Simulation summary

| Crystal | Case | Theory | Remark | E_seg vs. substitutional solute in bulk NiAl (E_seg < 0: segregation favored) [eV] |
|---|---|---|---|---|
| Cl substituting for Ni at the Σ3 (111)[1-10] symmetric tilt grain boundary in NiAl with the CsCl structure | one Ni atom replaced by solute per 0.57 nm² of GB, 0.6 Å from the boundary plane | r²SCAN | not checked against measurements | -1.70 |